Simulation summary

HSE06@PBE predicts that a sheet of Ga2SeS (two layers, parallel, S over Se) (remark: doubtful) has an ionisation energy of 6.01 eV.
DFT-PBE predicts that MoN2Si in P63/mmc, #194 has a calculated electronic band gap of 0.00 eV.
WC gives Al2CuNi2RuTi2 in P4mm, #99 (1 + 1 superlattice) an atomic volume of 13.1 Å3/atom.
DFT-PBE gives O6SnSr2Ti in R-3m, #166 (2 + 2 superlattice) an atomic volume of 13.0 Å3/atom.
EAM (force field) gives CoFeNi in Pmc21, #26 (2 + 2 superlattice) an atomic volume of 11.2 Å3/atom.
PBE+D3 predicts that a free-standing 2D crystal of InSe (two layers, parallel, Se over a hollow) has a calculated E_g^dir of 1.125 eV.
PBE+D3(BJ) predicts that a sheet of InGaSeTe (two layers, turned 180°, Se over a hollow) (remark: doubtful) has an ionisation energy of 4.77 eV.
r2SCAN+D3(BJ) predicts that a free-standing 2D crystal of PTe2Ti2 (two layers, turned 180°, Te over Te) has a lattice parameter a of 3.620 Å, an average nearest-neighbor distance ⟨d_NN⟩ of 2.592 Å, a thickness between the outermost atoms of 16.57 Å and an interlayer separation d (center to center) of 10.28 Å.